Computed values

In the lab, SiC (α, P63mc) shows an electron mass of 0.6 m_e (averaged effective mass). r2SCAN, without spin-orbit coupling, over all directions gives SiC [Pnnm] an electron effective mass m* of 0.37 mₑ.